Simulation summary

Task: estimate the DFT-HSE06 result for Pd on Sn's site in rutile SnO2 (P42/mnm) (charge +1, spin 1/2, about C2v symmetry, nucleus: Sn with 6 O at 2.06 to 2.13 Å, 4.84 Å from the atom with the most spin) (remark: the isotropic part lacks core polarization).
Answer: A(¹¹⁹Sn) principal value (smallest in magnitude) 5.19 MHz, intermediate-magnitude principal component of the tin-119 hyperfine interaction 5.24 MHz and largest-magnitude principal value of the ¹¹⁹Sn hyperfine tensor 5.66 MHz